Zr4GeC2Se (space group P-6m2) by GGA-PBEsol (remark: without LO-TO splitting) → highest-frequency Γ mode without LO–TO splitting 567 cm^-1
AgCuPS4 (space group I-4), +0.75% biaxial strain in the (001) plane by MACE-MPA-0 (machine-learned potential) → mean atomic volume 22.1 Å³ per atom
Sc2FeAl4Ga2 (space group I4/mmm) by GGA-PBEsol → mean atomic volume 16.9 Å³ per atom
Bi$_2$Sr$_2$S$_7$ (space group Imma, orthorhombic) by GGA-PBEsol → mean atomic volume 25.8 Å³ per atom
Ti$_2$ZrBa$_3$O$_9$ (space group Amm2, orthorhombic), under 6 GPa by r2SCAN meta-GGA → computed E$_{gap}$ 2.56 eV
PdNiSrSi (space group P$\bar{6}$m2, hexagonal) by SOGGA → near-Fermi-level density of states (DOS, window half-width ≈ 0.2 eV) 0.550 states/eV per atom, energy difference ΔE with respect to the R3m phase -1.35 meV atom⁻¹
RuSc$_6$Te$_2$ (space group P$\bar{6}$2m, hexagonal), uniaxial [1$\bar{1}$00] strain of -2.25% by GGA-PBEsol (remark: doubtful: the cells may differ in a second way, such as a distortion that only some of them made, so their differences needn't come from the stated change) → near-Fermi-level density of states (DOS, window half-width ≈ 0.2 eV) 0.992 states/eV per atom
InGa3Sb3As (space group R3m) by PET-OMat-S (machine-learned potential) → mean atomic volume 29.9 Å³ per atom